Computed values

| Crystal | Symmetry | Case | Theory | Energy of substitution [eV] |
|---|---|---|---|---|
| tetragonal Ir<sub>3</sub>Si | I4/mcm | Pd<sub>Ir</sub> (13-fold site), 1 in every 24 substituted | r2SCAN | 0.4 |